Within HSE06 ΔSCF on r2SCAN+rVV10 geometries, an N atom (in C6H18HfN3; bonded to 2 C and Hf, and to Hf of the surface) of the adsorbed product of the step N-H* + Hf(NMe2)4 → N-Hf(NMe2)3* + HNMe2 on aminated monoclinic HfO2(001) with 3.8 × 10¹⁴ cm⁻² bridging NH2 and 3.8 × 10¹⁴ cm⁻² bridging OH (at a coverage of 0.95/nm²) (remark: not checked against measurements; the surface is metastable, as it has a lower form; the product may have lower forms) is found to have a shift of the nitrogen 1s binding energy from that of nitrogen bonded to 2 C and one Hf in tetrakis(dimethylamino)hafnium vapour of -0.70 eV. Within LAK on r2SCAN geometries, a Zn atom (bonded to 4 O; 3.49 Å from the defect) at an O vacancy holding two H (charge +2; as one H on metal and a hydroxyl; the missing O was bonded to 1 In and 3 Zn; nearest metals Zn at 1.9 Å, Zn at 2.2 Å, In at 2.3 Å, Zn at 2.8 Å and Zn at 3.1 Å) in amorphous In-Zn oxide (In:Zn = 1:5) (remark: such values missed their lab check; a learned potential made the glass) is found to have a ⁶⁷Zn quadrupole coupling constant (C_Q) of 13.9 MHz. Within PBE0-D3(BJ)//ωB97X-D3(BJ), the gas-phase ion-pair formation e⁻ + PH2(NMe2) → PH(NMe2)⁺ + H⁻ + e⁻ (remark: not checked against measurements) is found to have a reaction threshold energy from thermochemistry at 0 K of 9.21 eV. Within DD-r2SCAN, the Ge_Si-H_i associate in diamond cubic silicon (Fd-3m, no. 227) (overall spin moment 1 μB when the defect charge is 0, 0 μB when it is -1, metastable arrangement when it is 0) (remark: one charge is never the lowest (negative U)) is found to have a generalised configuration coordinate offset ΔQ between the 0 and -1 charge states of 1.83 amu^½ Å and a largest atomic displacement between the 0 and -1 charge states of 0.22 Å.